First-principles data

Crystal  Symmetry  System  Theory  Remark  Result
Y6NiGa3Ge2  P21/m  -  r²SCAN  -  density 5.69 g/cm³; energy above competing phases 41 meV/atom; cohesive energy 4.59 eV/atom; states at Fermi level 0.56 per eV per atom
MgZnSe2  Pna21  (210) surface  r2SCAN+rVV10  -  surface energy 0.54 J/m2
LiAlCr₃VO₈  R3m, no. 160  -  r2SCAN+U  -  density 4.41 g/cm³; energy above competing phases 8 meV/atom
Mg15NiO16  P42/mmc  (210) surface, no spin  r²SCAN  perhaps lowered by a distortion  surface energy 0.09 J/m2